First-principles data

vdW-DF-C09 gives an Y-for-Zr substitution (YZr) in PbZrO$_{3}$ (space group Imma, No. 74) (substitution level 1/6) (remark: doubtful: it includes the strain energy of another functional's geometry) a substitution energy E$_{sub}$ of 2.24 eV.
GGA-PBEsol predicts that a Zn-for-Bi substitution (ZnBi) in trirutile MgBi$_{2}$O$_{6}$ (substitution level 1/8) has a substitution energy E$_{sub}$ of 4.05 eV.